First-principles data

We ran optB88-vdW//rev-vdW-DF2 on the surface reaction MoOCl3(ads) + AlH2(ads) → AlH2Cl(ads) + MoOCl2(ads) on Mo(110) (remark: this method puts whole depositions too far uphill) and found that its ΔE_rxn (species adsorbed separately) is -0.20 eV.
We ran r2SCAN+rVV10 on the reaction CH3* + H* → CH4(g) (recombinative desorption) at two bonded surface atoms (Al-CH3 and N-H) on GaN (10-10) surface, otherwise clean (1.32 nm² cell) (remark: not checked against measurements) and found that its ΔE_rxn (separated products) is 1.57 eV.